DFT results

CuBaTeF [P4/nmm] by r²SCAN+rVV10, corrected for spin-orbit coupling -> E_form -2.2 eV per atom
La2ZrS5 [Pnma] by BEEF-vdW -> E_form -2.0 eV per atom
Fe2B2O5 [P-1] by PBE+U -> E_form -2.2 eV per atom
Lu5Sn3 [P63/mcm] by PBE+D3 -> E_form -0.7 eV per atom
antifluorite magnesium plumbide by LDA -> E_form -0.1 eV per atom [measured: formation enthalpy -52.72 kJ/mol (antifluorite, 300 K)]
V2CAs [P63/mmc] by HSE06+D3 -> E_form -0.7 eV per atom
vacancy-ordered double perovskite rubidium hexabromostannate [Fm-3m] by rev-vdW-DF2 -> E_form -1.2 eV per atom
Zn3As2 [P42/nmc] by HSEsol -> E_form -0.2 eV per atom [measured: formation enthalpy -136 kJ/mol]